Calculated properties

V6C3O (space group R3) was studied in RPA@r2SCAN, where its energy of formation equals -0.77 eV per atom.
Within r²SCAN, Ba5AgZn4 (space group No. 123) is found to have an elastic constant C33 of 36.78 GPa, an elastic constant C44 of 15.78 GPa, a Poisson's ratio (Hill average) of 0.257, a longitudinal speed of sound in a polycrystal of 2.826 km/s, a transverse speed of sound in a polycrystal of 1.617 km/s and an elastic Debye temperature of 165.2 K.
As measured, CuGaS2 (I-42d) has a Debye temperature of 356 K (limit T to 0 K). Within PET-OMat-S (machine-learned potential), chalcopyrite CuGaS2 (space group No. 122) is found to have an elastic constant C44 of 48.81 GPa, a Poisson's ratio (Hill average) of 0.298, a longitudinal speed of sound in a polycrystal of 5.344 km/s, a transverse speed of sound in a polycrystal of 2.868 km/s and an elastic Debye temperature of 356.6 K.
Sc2FeAl4Si2 (space group I4/mmm) was studied in GGA-PBEsol, where its theoretical band gap equals 0.00 eV.